When Mg₂LaI₇ in No. 12 is calculated with derived from a calculation of effective masses (r2SCAN on HSE06+D3's structure, without spin-orbit coupling), the r2SCAN electron effective mass along the lightest in-plane direction is 0.70 m_0 and the r2SCAN electron m* along the heaviest in-plane direction divided by that along the lightest in-plane direction is 71.1.